Calculated properties

With r2SCAN+rVV10 with HSE06 band edges, we obtain for the In (101) [I4/mmm]/BaF2 (111) [Fm-3m] interface (remark: this method failed a lab check: a barrier's change between two metals on one substrate) an n-type barrier height of 3.04 eV and a p-type barrier height of 5.80 eV.

Calculations on the (11-21) Al3 Co1 Ni2 Y3 surface (No. 189) (spin polarisation off) with r²SCAN yield a surface energy γ of 1.4 J/m^2.

With r2SCAN+rVV10 with HSE06 band edges, we obtain for Fm-3m Na2S(111) on R-3m KHoS2(0001) (remark: 4f levels left out) a valence-band edge of Na2S above that of KHoS2 of 0.0709 eV and a conduction-band edge of Na2S above that of KHoS2 of 0.477 eV.

Calculations on the NaCl (100) [Fm-3m]/RbAgO (110) [I4/mmm] interface with r2SCAN+rVV10 yield an ideal work of separation of 0.252 J/m^2, a minimum distance across the interface d_min of 2.36 Å and a potential step due to the interface dipole of 0.497 eV.

Calculations on the Li2O (111) [Fm-3m]/YOF (0001) [R-3m] interface with r2SCAN+rVV10 yield an ideal work of separation of 0.322 J/m^2, a minimum distance across the interface d_min of 2.14 Å and a potential step due to the interface dipole of -0.107 eV.

With r²SCAN, we obtain for B1 Hf2 Si1 (No. 109) a bulk modulus K of 183 GPa.

With r2SCAN+rVV10, we obtain for the TaN (11-20) [P-6m2]/Pd3B (010) [Pnma] interface an ideal work of separation of 4.18 J/m^2, a minimum distance across the interface d_min of 2.04 Å and a junction contact potential of 0.304 eV.

With r2SCAN+rVV10, we obtain for the ZnS (110) [F-43m]/Al4CO4 (110) [Cmc21] interface an ideal work of separation of 0.751 J/m^2, a minimum distance across the interface d_min of 1.94 Å and a potential step due to the interface dipole of -0.151 eV.

With r2SCAN+rVV10, we obtain for Im-3m Fe(110) on F-43m AlSb(110) a minimum distance across the interface d_min of 2.41 Å and a potential step due to the interface dipole of 0.527 eV.

With r2SCAN+rVV10, we obtain for P-6m2 ZrTe(10-11) on P63mc GaN(11-20) a minimum distance across the interface d_min of 2.12 Å and a potential step due to the interface dipole of -1.07 eV.

With r2SCAN+rVV10 with HSE06 band edges, we obtain for Cmcm LaRh(010) on P42/mnm SnO2(110) (remark: this method failed a lab check: a barrier's change between two metals on one substrate) an n-type barrier height of -0.233 eV and a p-type barrier height of 3.09 eV.

Calculations on the K2Te (110) [Fm-3m]/PbTiO3 (100) [Pm-3m] interface, fit 2 with r2SCAN+rVV10 yield an ideal work of separation of 0.666 J/m^2, a minimum distance across the interface d_min of 2.65 Å and a potential step due to the interface dipole of -0.421 eV.